Computed values

According to r2SCAN+rVV10, Y3CdC (Pm-3m) has a net magnetic moment μ of 0.20 Bohr magnetons per atom.
According to r²SCAN, monoclinic Mg₃W₂TeO₁₂ (P2/c, No. 13) has a net magnetic moment μ of 0.00 Bohr magnetons per atom.